First-principles data

potassium metal (K) [Im-3m, No. 229], uniaxially strained by +2% along [110], zero transverse strain
functional: r²SCAN
electron-phonon coupling constant λ: 0.107
mean free path l_e of conduction electrons at 300 K: 61.76 nm
experimental value: unstrained K (Im-3m): electron–phonon coupling constant 0.13 (recommended thermodynamic lambda)

HfTiC2 [P4/mmm, No. 123]
functional: r²SCAN
mean density of states in a window of roughly ±0.2 eV centred on E_F: 0.128 states/eV per atom
Hill shear modulus: 190.4 GPa
Young's modulus (Voigt–Reuss–Hill average): 454.5 GPa
C11: 500.0 GPa
C12: 129.4 GPa
C13: 111.1 GPa

Ru3OsAl8 [Immm]
functional: PBEsol
volume: 13.7 Å³ per atom

ZrRuNiSi2 [I-4m2, No. 119]
functional: r²SCAN
volume: 14.5 Å³ per atom